Q: What does SevenNet-0 (machine-learned potential) give for BaMgZn2Ga2 [P-3m1]?
A: The formation energy is -0.33 eV atom⁻¹.